Computed values

detailed balance with unit sticking on r2SCAN+rVV10//rev-vdW-DF2 gives CH3CH2CH3 adsorbed on the Ru(10-15) surface (remark: the same calculation in rev-vdW-DF2 missed its lab check on binding energies) a log10(kd/s⁻¹) for desorption at 200 °C of 6.5, a log10(kd/s⁻¹) for desorption at 300 °C of 8.1 and a log10(kd/s⁻¹) for desorption at 400 °C of 9.2.

HSE06 on r2SCAN geometries gives an O atom (bonded to 2 Ga and 1 Zn; 3.63 Å from the defect) at an O vacancy holding one H (charge +1; as H on metal; the missing O was bonded to 1 In and 2 Zn; nearest metals Zn at 2.0 Å, In at 2.1 Å, Zn at 2.3 Å, Ga at 2.8 Å and Ga at 3.0 Å) in amorphous InGaZnO4 (a-InGaZnO4) (remark: such values missed their lab check; a learned potential made the glass) a nuclear quadrupole coupling constant C_Q of ¹⁷O of 6.37 MHz.

r2SCAN with a full core hole predicts that the O atom (of those within 4 Å) whose 1s level changes most at an O vacancy (charge +2) in amorphous multicomponent oxide with In, Ga and Zn cations in a mole ratio of 2:1:2 (remark: such values missed their lab check; a learned potential made the glass; some sites include a lasting rearrangement of the glass) has a first-moment (centroid) shift ΔE of the O K-edge absorption versus the same atom in the defect-free host, mean for 16 sites of -0.05 eV, a shift in the center of gravity of the O K-edge absorption spectrum relative to the same atom in the defect-free structure, lowest value among 16 sites of -0.65 eV, a shift in the center of gravity of the O K-edge absorption spectrum relative to the same atom in the defect-free structure, highest value among 16 sites of 0.28 eV and a 1σ(ΔE_centroid) for O K-edge absorption over 16 sites of 0.24 eV.

a collision-limit estimate on r2SCAN-D4//PBE0-D3(BJ) with Lindemann falloff gives the gas-phase reaction Al(C2H5)2(acac) → Al(C2H5)2 + acac (acac: acetylacetonate) (remark: not checked against measurements) a log10 of an upper bound on the rate constant in s⁻¹ at 300 °C, in 100 Pa of N2 of -29.7.